methylated amorphous SiO2 as a model for SiOCH, with 2.8 Si–CH3 nm⁻² and 1.4 OH nm⁻², reaction PhSH → SPh* + H* (by S-H scission, opening one of the surface's Si-O bonds; PhSH = benzenethiol), 1.45 nm² supercell by rev-vdW-DF2//r2SCAN+rVV10 (remark: r2SCAN+rVV10 missed its lab check on barriers; one patch of a glass that a learned potential made; the saddle may be that of another motion; the slab may have a lower form) → activation barrier from the adsorbed state 2.13 eV, ΔE‡ relative to the separated reactants 1.35 eV
Si(100)-(2×1) bearing one H and one OH per dimer, with the OH groups lined up along one side of the row, etch step (*Si)2(*SiH)Si(OH) + H2O(g) → (*Si)2Si(OH)2 + *SiH2 (H2O breaking the Si-Si dimer bond), 1.18 nm² surface cell by HSE06-D3(BJ)//r2SCAN+rVV10 (remark: r2SCAN+rVV10 missed its lab check on barriers) → activation energy from the adsorbed state 1.48 eV, saddle-point energy relative to the separated reactants 0.85 eV, backward reaction barrier 1.73 eV
otherwise hydrogen-terminated Si(001) 2x1 surface whose outermost substrate layer is Ge, reaction SiH2* → Si* + H2(g) (elimination from an adsorbed fragment; the group's H leaves with one of its own H atoms) bridging the two atoms of one dimer (Ge and Ge), 2.36 nm² surface cell by HSE06-D3(BJ)//r2SCAN+rVV10 (remark: not checked against measurements; a higher saddle may lie on the way) → activation barrier 1.77 eV, reverse activation barrier measured from the adsorbed final state 0.27 eV
H-covered Ge(111), reaction Cl(g) + H* → HCl(g) (abstraction by a radical) at a surface Ge atom, 1.25 nm² cell by HSE06-D3(BJ)//r2SCAN+rVV10 (remark: r2SCAN+rVV10 missed its lab check on barriers) → activation energy from the adsorbed state 0.45 eV, ΔETS with reactants at infinite separation as reference -0.95 eV, reverse activation barrier measured from the adsorbed final state 0.54 eV